formula  system  theory  remark  result
layered hexagonal (held flat) GaN with B on 8.33% of the cation sites  clamped to the wurtzite phase's (0001) plane at +1% biaxial strain, one quasi-random Ga44B4N48 cell  HSE06 on r²SCAN+rVV10 geometries  this method missed its lab check  calculated E_gap (counting any defect levels) 3.42 eV
wz-Al0.67Sc0.33N with a cation-site B concentration of 16.7%  zero pressure, single Al24Sc16B8N48 SQS realization, uniform (no nucleation or domain walls) switching through the layered hexagonal structure  HSE06 on r²SCAN+rVV10 geometries  -  calculated E_gap (at the transition state) 2.21 eV
monoclinic (P21/c) HfO2 with C on 6.25% of the cation sites  stress-free, one quasi-random Hf30C2O64 cell  r2SCAN  not checked against measurements  calculated E_gap (counting any defect levels) 4.63 eV
wurtzite GaN with 6.25% Mg on the cation sublattice compensated by V_N on 2.08% of N sites  stress-free, Ga45Mg3N47 SQS supercell, one configuration  r²SCAN+rVV10  the same calculation in HSE06 missed its lab check  calculated E_gap (counting any defect levels) 1.13 eV